Computed values

- Ge-doped polar orthorhombic ZrO2 (Pca2₁) with Ge on 6.25% of cation sites, stress-free, one quasi-random Zr30Ge2O64 cell: HSE06 on r²SCAN+rVV10 geometries (remark: not checked against measurements) calculated energy gap (counting any defect levels) 5.44 eV
- antipolar orthorhombic Pbca Hf0.5Zr0.5O2 with a cerium cation fraction of 25%, stress-free, one quasi-random Hf12Zr12Ce8O64 cell: r²SCAN+rVV10 (remark: not checked against measurements) calculated energy gap (counting any defect levels) 2.33 eV
- Pca2₁ Hf0.5Zr0.5O2 with 3.12% Ca on cation sites, compensated by vacancies on 1.56% of O sites, (001) film at 0% biaxial strain, one quasi-random Zr16Hf15CaO63 cell, lowest unconstrained path found for polarization reversal in 32 formula units: HSE06 on r²SCAN+rVV10 geometries calculated energy gap (at the transition state) 5.18 eV
- polar orthorhombic (Pca21) ZrO2 with Er on 6.25% of the cation sites and compensating vacancies on 1.56% of the O sites, stress-free, one quasi-random Zr30Er2O63 cell, uniform polarization reversal with the polar and spacer layers swapping roles: HSE06 on r²SCAN+rVV10 geometries (remark: 4f levels left out) calculated energy gap (at the transition state) 5.15 eV
- Pca2₁ HfO2 with 3.12% Mg on cation sites, compensated by vacancies on 1.56% of O sites, (111) film at -3% biaxial strain, one quasi-random Hf31MgO63 cell, uniform polarization reversal with the polar and spacer layers swapping roles: HSE06 on r²SCAN+rVV10 geometries calculated energy gap (at the transition state) 5.62 eV
- tetragonal (P42/nmc) phase of HfO2 with cation-site Ta on 6.25% of cation sites and anion-site N on 3.12% of anion sites, stress-free, one quasi-random Hf30Ta2O62N2 cell: DFT (LDA) (remark: not checked against measurements; the tetragonal cell is distorted, and is tetragonal only on average) calculated energy gap (counting any defect levels) 3.76 eV
- rutile TiO2 with 2 Al for Ti and 1 Mo for Ti in 8 formula units, lowest arrangement found, stress-free, space group Imm2: DFT-PBEsol (remark: not checked against measurements) calculated energy gap 1.66 eV
- wurtzite-phase Ga0.75Sc0.25N in which 4.17% vacancies on the cation sublattice are compensated by 4.17% vacancies on the nitrogen sublattice, stress-free, one quasi-random Ga34Sc12N46 cell, uniform polarization reversal through the layered hexagonal structure: HSE06 on r²SCAN+rVV10 geometries (remark: includes an atom's hop to another site) calculated energy gap (at the transition state) 1.62 eV
- tetragonal (P42/nmc) ZrO2 with Sr on 3.12% of the cation sites and compensating vacancies on 1.56% of the O sites, clamped to the polar phase's (001) plane at -2% biaxial strain, in its own lowest orientation, one quasi-random Zr31SrO63 cell: HSE06 on r²SCAN+rVV10 geometries (remark: not checked against measurements) calculated energy gap (counting any defect levels) 5.46 eV
- Pca2₁ ZrO2 with 6.25% Pb on cation sites, compensated by vacancies on 3.12% of O sites, stress-free, one quasi-random Zr30Pb2O62 cell, lowest unconstrained path found for polarization reversal in 32 formula units: HSE06 on r²SCAN+rVV10 geometries calculated energy gap (at the transition state) 4.00 eV
- silicon-doped zinc blende GaN, 6.25% of cation sites, with vacancy compensation on 2.08% of cation sites, stress-free, one quasi-random Ga44Si3N48 cell: HSE06 on r²SCAN+rVV10 geometries (remark: this method missed its lab check) calculated energy gap (counting any defect levels) 2.28 eV
- wurtzite ZnO with Mg on 66.7% of the cation sites, (0001) film at -1% biaxial strain, one quasi-random Mg32Zn16O48 cell: DFT-r2SCAN (remark: the same calculation in HSE06 missed its lab check) calculated energy gap (counting any defect levels) 2.99 eV
- wurtzite GaN with Sc on 33.3% of the cation sites, with the dopants filling adjacent basal planes in turn, stress-free, Ga32Sc16N48 cell, uniform polarization reversal through the layered hexagonal structure: HSE06 on r²SCAN+rVV10 geometries calculated energy gap (at the transition state) 2.79 eV
- anatase TiO2 with 1 Zn for Ti and 1 O vacancy in 8 formula units, lowest arrangement found, stress-free, space group Cm: DD-PBE0 on r²SCAN+rVV10 geometries (remark: not checked against measurements) calculated energy gap 3.96 eV
- Ge-doped polar orthorhombic ZrO2 (Pca2₁) with Ge on 3.12% of cation sites, stress-free, one quasi-random Zr31GeO64 cell: DFT (LDA) (remark: not checked against measurements) calculated energy gap (counting any defect levels) 3.72 eV
- monoclinic P21/c phase of HfO2 with 12.5% of its cations replaced by Al, one adjacent cation plane after another along the c axis of the polar phase, and 3.12% of its O atoms removed for charge neutrality, stress-free, Hf28Al4O62 cell: DFT-PBEsol (remark: not checked against measurements) calculated energy gap (counting any defect levels) 4.16 eV